First-principles data

Compound & Symmetry & System & Method & Remark & Result & experiment \\
\hline
La₄N₂Te₃ & C2/c & - & optB88-vdW & doubtful & hole effective mass (harmonic mean over directions) 0.831 m₀ & - \\
Ba2CaPbSe4 & P2/m & - & r²SCAN & - & mean Se-site bond distance (CN = 6) 3.182 Å & - \\
Mg₃Zr₂TiPd₆ & Immm & - & HSE & - & average DOS within approximately ±0.4 eV of the Fermi level 0.553 states/eV per atom; enthalpy of mixing ΔH_mix from the Fm3̄m end members MgZrPd₂ and MgTiPd₂ 1.933 meV atom⁻¹ & - \\
ZrSn₂S₅Se & P3m1 & - & r2SCAN+D3(BJ) & - & lowest optical-branch frequency at the BZ center (negative for an imaginary mode) 22.68 1/cm & - \\
GaAl₂BP₄ & R3m & ε_biax = +2.4% in the (0001) plane, all other strains zero & GFN1-xTB (tight binding) & - & E(ε) − E(0) 12.90 meV atom⁻¹; average in-plane stress (σ_xx + σ_yy)/2 (tensile > 0) 4.189 GPa & - \\
Ti₂InC MAX phase & - & -0.75% strain applied along the [0001] axis & GGA-PBEsol & - & lowest optical-branch frequency at the BZ center (negative for an imaginary mode) 69.05 1/cm & - \\
hcp Ni & P63/mmc & - & r2SCAN+rVV10 & - & magnetic moment 0.69 μ_B/atom & Ni (Fm-3m): saturation moment per atom = 0.6 μB (bulk value) \\
Al₂PBi & I4̄2d & -3% strain applied along the [001] axis & r²SCAN & - & lattice parameter a 5.974 Å; unit-cell edge length c 11.32 Å; mass per unit volume 4.832 g/cm^3; avg. NN distance r_NN 2.471 Å; minimum distance from Bi to its nearest neighbors 2.716 Å; maximum first-shell bond length around bismuth 2.716 Å & - \\
Tl2PbI4 & C2/m & - & r²SCAN & - & hole effective mass (harmonic mean over directions) 0.457 m₀ & - \\
SnMn₂S₆ & P3̄m1 & - & DFT-LDA & doubtful: it includes the strain energy of another functional's geometry & formation energy -0.49 eV atom⁻¹ & - \\
In₂Al₄P₃As₃ & P3m1 & - & PBE0 & - & theoretical band gap 2.10 eV & - \\
In₂IClBr₄ & P1 & - & HSE06+D3(BJ) & - & lowest optical-branch frequency at the BZ center (negative for an imaginary mode) 49.13 1/cm & - \\
TaPtIn & F4̄3m & - & PET-OMat-S (machine-learned potential) & - & lowest optical-branch frequency at the BZ center (negative for an imaginary mode) 146.5 1/cm & - \\
LaNiAl₄Ge₂ & R3̄m & - & WC & - & average DOS within approximately ±0.2 eV of the Fermi level 0.236 states/eV per atom & - \\
SrZn2GaSi & I4mm & +1.6% uniaxial strain along [100] & MACE-MPA-0 (machine-learned potential) & - & E(ε) − E(0) 1.348 meV atom⁻¹; stress along the uniaxial loading direction (positive for tension) 1.333 GPa & - \\
Ru₂RhAl₃ & Cmmm & - & GGA-PBEsol & without LO-TO splitting & highest phonon wavenumber at q = 0 (without LO–TO splitting) 350 1/cm & - \\